First-principles data

| Crystal | Space group | Case | Theory | Remark | Result |
|---|---|---|---|---|---|
| TbZr₂Ru₃ | P4/mmm | (110) face | DFT (r2SCAN) | - | surface energy 2.12 J/m² |
| ZrCl | R3̄m | - | r²SCAN+rVV10 | - | bulk modulus 44 GPa |
| HfMnIr₂ | Fm3̄m | - | DFT (r2SCAN) | - | density 16.17 g/cm³; energy above competing phases 29 meV/atom; cohesive energy 6.77 eV/atom; states at Fermi level 0.19 per eV per atom |
| Na12Nb4O15(O2) | P1 | (100) surface | DFT (r2SCAN) | may be polar | surface energy 0.65 J/m² |
| Ca₃ZnO₄ | P1̄ | - | DFT (r2SCAN) | - | density 3.88 g/cm³; cohesive energy 5.15 eV/atom |
| NbRuSi₂ | Immm | - | DFT (r2SCAN) | - | formation energy -0.64 eV per atom |
| LiInHfZrS₆ | C2 | - | r²SCAN+rVV10 | - | formation energy -1.49 eV per atom |
| KMgTeCl | P2₁/c | - | hybrid DFT (HSE06) | - | calculated band gap 3.74 eV |
| CoGe | P6̄2m | treated as non-magnetic | DFT (r2SCAN) | - | volume 13.5 Å³ per atom |
| Cu₃Zn₂Al | P3̄m1 | - | DFT (r2SCAN) | - | calculated band gap 0.00 eV |
| Ba₂MgIr₂ | C2/m | - | r²SCAN+rVV10 | - | shear modulus 18 GPa; Young's modulus 47 GPa |
| BaCo2Ge2 | I4/mmm | - | DFT (r2SCAN) | - | mean surface energy of the equilibrium shape 0.93 J/m²; flatness of the equilibrium shape 1.44; elongation of the equilibrium shape 1; sphericity of the equilibrium shape 0.91; formation energy of a 5 nm particle -0.172 eV per atom |